Simulation summary

* parallel-plate capacitor of wurtzite-type Al₀.₆₇Sc₀.₃₃N(0001) with both Pt(111) plates grounded, 8 cation planes thick, ordered alloy with zigzag chains of the rarer cation, fcc Pt strained to fit the film, abrupt single-domain model, with Hf in place of all the outermost cations at its top interface, polarized away from the top interface, planes counted from the interface that the polarization points away from: r2SCAN+rVV10 (remark: not checked against measurements) average Bader charge of the cations in cation plane 1 2.22 e, average Bader charge of the cations in cation plane 2 2.23 e, average Bader charge of the cations in cation plane 3 2.23 e, average Bader charge of the cations in cation plane 4 2.23 e, average Bader charge of the cations in cation plane 5 2.23 e, average Bader charge of the cations in cation plane 6 2.23 e